Formula & Case & Functional & Remark & ¹⁹⁵Pt isotropic hyperfine constant [MHz] \\
\hline
rutile (TiO$_{2}$) & Pt replacing Ti, charge -1, spin 1/2, about D2h symmetry, nucleus: Pt with 6 O at 2.02 to 2.08 Å, part of the defect and with the most spin & PBEsol on HSE06 geometries & transition-metal guests' couplings missed their lab check; much of the isotropic part may be the PAW potential's error; the orbital term is left out, and may be large & -170 \\